DFT results

[RPBE//rev-vdW-DF2] the reaction Si2H6* → SiH3SiH2* + H* on Ru(0001) precovered with 11.8 F per nm², 1.02 nm² cell (remark: not checked against measurements; it may split as it lands; an adsorbed state may be short-lived): reaction energy with each species adsorbed separately = -0.13 eV
[TASK] interstitial H near the interface of orthorhombic Hf0.5Zr0.5O2(100) on amorphous Al2O3, 0.2 Å into the orthorhombic Hf0.5Zr0.5O2 from interface 2, bonded to 1 O at charge +1, bonded to 1 Al at charge -1 (remark: one site in one model; the H stays a proton, with its electrons on the stack's own atoms; its depth differs with its charge; the same calculation in HSE06 missed its lab check): spacing of the (q/q−1) and (q+1/q) charge transition levels, U_eff = ε(q/q−1) − ε(q+1/q), at q = 0 = -3.23 eV
[ωB97X-D3(BJ)] gaseous SnH2(CH3)2: dipole moment = 0.81 D
[ωB97X-D3(BJ)] the transition state of the gas-phase abstraction Sc(Me-amd)Cp2 + CH3 → Sc(CH3NC(CH3)NCH2)Cp2 + CH4, doublet path; Me-amd: N,N'-dimethylacetamidinate: bond-breaking C···H distance = 1.26 Å, Mayer bond order for the C-H bond being cleaved = 0.62, forming C–H bond length = 1.49 Å, MBO(C···H) for the bond being formed = 0.42
[HSE06 ΔSCF on r2SCAN+rVV10 geometries] bare TiO2 rutile (110) surface, surface O atom (bonded to 2 Ti, and to Hf of the adsorbate; level with the adsorbate-free surface's top heavy atom; one of 2 alike) beside reacted Hf(NMe2)4 (split into C6H18HfN3 (on O and Ti) and C2H6N (on Ti)), θ = 0.87 nm⁻² (remark: its lab check passed, but had no case like this; other products may be lower): BE(O 1s) relative to E_vac of the surface prior to adsorption (single-line experimental calibration) = 535.95 eV, ΔEB(O 1s) relative to the substrate line = -0.19 eV
[DD-PBE0 on HSE06 geometries] bixbyite In2O3 [Ia-3], Ga on In's site next to Zn on In's site, charge 0, spin 1/2, on the In site with 6 O at a mean 2.18 Å and the In site with 6 O at a mean 2.19 Å, about C1 symmetry, nucleus: In with 6 O at 2.13 to 2.27 Å, 4.83 Å from the atom with the most spin (remark: a lower, rearranged state exists): Voronoi spin population of the atom = 0.000 electrons
[rev-vdW-DF2] reaction MoCp(CO)2(NO)* → MoCp(CO)(NO)* + CO* on Mo(321) precovered with 10.8 NH per nm², supercell area of 1.67 nm² (remark: this method missed its lab check on clean surfaces' barriers; the saddle has no imaginary mode on a rigid slab; an earlier saddle may be higher; the top lies below the separated reactants or products): ETS relative to the gas-phase reactant = -1.76 eV
[LC-ωPBE-D3(BJ)/SMD//B3LYP-D4] aqueous reaction HF + H7FO12Si8 (SMILES F[Si]12O[SiH]3O[SiH]4O[SiH]5O[SiH](O3)O[SiH](O[SiH](O5)O[SiH](O4)O1)O2) → H8F2O12Si8 (SMILES O[SiH]1O[SiH]2O[SiH]3O[SiH](O1)O[SiH]1O[SiH](O3)O[SiH](O2)O[Si](F)(F)O1), undissociated species, c = 1 mol/L, pure H2O as implicit solvent only (remark: checked against only a few measurements; the continuum hydrates HF too weakly): change in Gibbs energy on reaction at 25 °C = 4.7 kJ mol⁻¹
[PBEsol at r2SCAN's lattice] bixbyite yttria, H_i-v_O associate, charge -1, C1 symmetry, local vibrational mode: the 3rd highest of 3: harmonic vibrational wavenumber = 996 1/cm
[PBEsol at r2SCAN's lattice] gallium(III) arsenide, v_As-Si_As associate, charge 0, C1 symmetry, local vibrational mode: the 3rd highest of 3, mainly a stretch of Ga-Si: harmonic mode frequency ω (64-site supercell, Brillouin zone sampled at one point) = 339 1/cm
[transition-state theory on RPBE with r2SCAN+rVV10's prefactor] a single Na adatom on W(110) (remark: the same calculation in r2SCAN+rVV10 missed its lab check on barriers; only a scale, as the barrier is under 3 kT): hopping rate per path in the easiest direction at 25 °C = 1.8e+11 s⁻¹, hopping rate per path in the easiest direction at 100 °C = 2.6e+11 s⁻¹, hopping rate per path in the easiest direction at 250 °C = 4e+11 s⁻¹, hopping rate per path in the easiest direction at 400 °C = 5e+11 s⁻¹
[LAK on r2SCAN geometries] amorphous Ga-Zn oxide (Ga:Zn = 1:1), O atom (bonded to 1 Ga and 2 Zn; 3.09 Å from the defect) at interstitial H (charge -1; as H on metal; nearest metals Zn at 1.6 Å, Zn at 1.8 Å, Ga at 2.8 Å, Zn at 2.9 Å and Zn at 2.9 Å) (remark: such values missed their lab check; a learned potential made the glass; usually not the lowest form at this charge): ¹⁷O QCC (C_Q) = 3.29 MHz
[PBEsol ΔSCF on r2SCAN+rVV10 geometries] hydroxyl-covered monoclinic ZrO2(-111) with a bridging OH density of 4.5 × 10¹⁴ cm⁻², surface Zr atom (bonded to 6 O, and to O of the adsorbate; 1.6 Å below the adsorbate-free surface's top heavy atom) beside adsorbed atomic O, θ = 0.75 nm⁻² (remark: its lab check passed, but had no case like this; a bond of the surface opens; less sure for a transition metal in a compound): ΔEB(Zr 3d5/2) relative to the substrate line = -0.06 eV
[r²SCAN] Bi on Ti's site in amorphous TiB2, mean over sites (remark: not checked against measurements; a learned potential made the glass): substitution energy with bulk Bi and bulk Ti as reference states = 6.24 eV
[LAK on r2SCAN geometries] amorphous indium zinc oxide with an atomic In:Zn ratio of 5:1, O atom (bonded to 3 In and 1 Zn; 2.99 Å from the defect) at an O vacancy (charge +2; the missing O was bonded to 3 In; nearest metals In at 2.3 Å, In at 2.5 Å, In at 3.0 Å, In at 3.6 Å and In at 3.7 Å) (remark: such values missed their lab check; a learned potential made the glass; includes a lasting rearrangement of the glass; the sign means little, as η is near 1): ¹⁷O QCC (C_Q) = 2.60 MHz
[r2SCAN-D4//ωB97X-D3(BJ)] the gas-phase dissociative ionization e⁻ + Nb(O)HEt2 → NbHEt2⁺ + O + 2 e⁻ (remark: not checked against measurements): thermodynamic energy threshold E_thr at 0 K = 14.03 eV
[HISS] 4H-silicon carbide [P6_3mc, no. 186], Cl_C-C_Si associate, hexagonal C site plus cubic (k) Si site, M(q = +1) = 0 μ_B, M(q = 0) = 1 μ_B: mass-weighted atomic displacement between the relaxed +1 and 0 charge states = 1.57 amu^½ Å, maximum atomic displacement between charge states +1 and 0 = 0.27 Å
[ωB97X-D3(BJ)] Ir(acac)(CO)2 + CH3SH → Ir(CH3S)(CO)2 + Hacac (gas phase), Hacac: acetylacetone (enol), acac: acetylacetonate: molar activation entropy from infinitely separated reactants along the singlet reaction path at 1 bar and 298 K = -159.9 J/(mol K), ΔZPE‡ (singlet, relative to separated reactants) = -5.0 kJ mol⁻¹
[LC-ωPBE-D3(BJ)/SMD//B3LYP-D4 with no outer waters] aqueous conversion of [Sr(H3SiO4)(OH)(H2O)6] (distorted dodecahedral, singlet, ligand bound by 1 OH, protonated at O ×2 and coordinated O) to [Sr(H2SiO4)(H2O)6] (dodecahedral, singlet, ligand bound by 2 O, protonated at O ×2), balanced by liquid water; ligand, in any protonation state: silicate (remark: not checked against measurements): standard Gibbs energy difference (products − reactants) at 25 °C = -1.1 kJ mol⁻¹
[r2SCAN+rVV10] otherwise clean GaN(10-10), with one Mg atom in the nearest like top site that isn't bonded to the site, reaction CH3* + H* → CH4(g) (recombinative desorption) at two bonded surface atoms (Ga-CH3 and N-H), 1.32 nm² cell: transition-state Bader charge of the reacting Ga atom = 1.65 e, transition-state Bader charge of the reacting N atom = -1.62 e, transition-state Bader charge of the reacting H atom = 0.35 e, transition-state Bader charge of the reacting C atom = -0.46 e
[r²SCAN] amorphous Ga2O3, O atom (bonded to 3 Ga; 2.57 Å from the defect) at interstitial H (charge +1; as a hydroxyl; nearest metals Ga at 2.5 Å, Ga at 2.5 Å, Ga at 2.6 Å, Ga at 2.8 Å and Ga at 2.8 Å) (remark: such values missed their lab check; a learned potential made the glass): ¹⁷O QCC (C_Q) = 5.99 MHz, electric-field-gradient (EFG) asymmetry η = 0.28
[ωB97M-V/SMD//B3LYP-D4] the first intermediate in the aqueous cleavage of the Si-Si bond of SiH(OH)2-SiH3 (a cluster model of silicon) by HF with H3O⁺, 3 further explicit waters, etchant at 1 mol/L, its parts already together, associative path; at this point: adduct: WBI of the Si–Si bond to the leaving group = 0.90, IAO atomic charge at the Si centre = 1.30 e, partial charge on the leaving silicon from intrinsic atomic orbital analysis = 0.29 e, Wiberg bond index (WBI) for the new Si-F bond = 0.41
[ωB97M-V//ωB97X-D3(BJ)] the gas-phase dissociation BMe2(hfac) → BMe2 + hfac, hfac: hexafluoroacetylacetonato (remark: not checked against measurements): bond dissociation energy D_0 = 5.67 eV
[DD-r2SCAN] zinc(II) selenide, Sn_Zn defect, N↑ − N↓ equivalent to 0 μB at q = +2 and 1 μB at q = +1 (remark: such values missed their lab check): ΔE_rel at q = +2, initial geometry q = +1 = 0.53 eV, S (q = +2, from the q = +1 geometry) = 24, effective harmonic phonon energy of the q = +2 potential energy curve in the +2/+1 configuration coordinate diagram = 22 meV, ΔE_rel at q = +1, initial geometry q = +2 = 0.57 eV, S (q = +1, from the q = +2 geometry) = 27, effective harmonic phonon energy of the q = +1 potential energy curve in the +2/+1 configuration coordinate diagram = 21 meV
[r2SCAN+rVV10] adsorbate-free Cu(100), O atom (bonded to 4 Cu of the surface) of reacted N2O (split into N2 (on Cu) and O (on Cu)), θ = 0.99 nm⁻² (remark: other products may be lower): d_min(O_ads–Cu_surf) = 1.96 Å, max. O-Cu bond length (adsorbate-substrate) = 1.97 Å, vertical offset Δz from the highest non-H atom of the pre-adsorption surface = 0.8 Å
[r²SCAN] amorphous indium gallium oxide with an atomic In:Ga ratio of 2:1, In atom (with a share of the trapped electrons; neighbours O at 2.15, 2.28, 2.38 and 2.41 Å; nearest metal In at 3.02 Å; 3.02 Å from the defect) at interstitial H (charge -1; as a hydroxyl; nearest metals In at 2.8 Å, In at 2.8 Å, In at 3.0 Å, In at 3.0 Å and In at 3.2 Å) (remark: not checked against measurements; a learned potential made the glass; metals trap two of the electrons, and in HSE06 such forms are almost never as stable as charge +1; includes a lasting rearrangement of the glass; without the cell's charged background, about 0.2 eV higher per unit of positive charge; with the core hole its sign may differ): In 1s binding energy shift without final-state effects, relative to the In average in the defect-free film = 0.35 eV, initial-state In 1s core-level binding energy shift relative to the same atom in the defect-free structure = -0.16 eV
[ωB97X-D3(BJ)] vapor-phase SiHCl insertion into a bond of TaF5 producing Ta(SiHClF)F4: net atomic charge of Ta in the product from Hirshfeld population analysis = 0.84 e, net atomic charge of Si in the product from Hirshfeld population analysis = 0.30 e
[r²SCAN] monoclinic hafnia, H_i-Sn_Hf associate, N↑ − N↓ equivalent to 0 μB at q = +1 and 1 μB at q = 0 (remark: one charge is never the lowest (negative U); the host also self-traps holes; such energies were too low in their lab check): vertical photoluminescence energy for hole capture at charge 0 = 2.46 eV
[r2SCAN on HSE06 geometries] alpha-quartz silicon dioxide [P3_221, no. 154], S_O-Mg_Si associate, charge +1, spin 1/2, about C1 symmetry, nucleus: O with 1 Si at 1.59 Å and 1 Mg at 1.86 Å, 2.53 Å from the atom with the most spin (remark: this charge is never the stable one): ¹⁷O quadrupolar coupling constant CQ = 2.49 MHz, Voronoi spin population of the atom = 0.135 electrons
[HSE06 + transition-state theory with r2SCAN prefactors] H_i in a-InGaZnO4 (quench rate 270 K/ps), average of all samples (remark: a learned potential made the glass; the activation energy is too high, to judge by measurements): log10 of the defect diffusion coefficient in cm²/s at 100 °C, with the Fermi level at the CBM and trapping at charge -1 = -18.7
[r2SCAN+rVV10] polar orthorhombic (Pca21) ZrO2 with Ca on 3.12% of the cation sites and W on 3.12% of the cation sites, stress-free, one quasi-random Zr30CaWO64 cell: theoretical density = 6.085 g/cm³, effective polar phonon wavenumber = 300 1/cm
[PW6B95-D3(BJ)//ωB97X-D3(BJ)] the gas-phase protolysis InF3 + HBr → InBrF2 + HF: H(products) − H(reactants) at 298 K = -83.2 kJ mol⁻¹